DFT results

formula  functional  remark  segregation energy relative to the same defect in bulk RuAl (negative = favourable) [eV]
diffusion of the Ru vacancy along the Σ5 (310)[001] symmetric tilt grain boundary in CsCl-type RuAl  DFT-r2SCAN  not checked against measurements  -0.90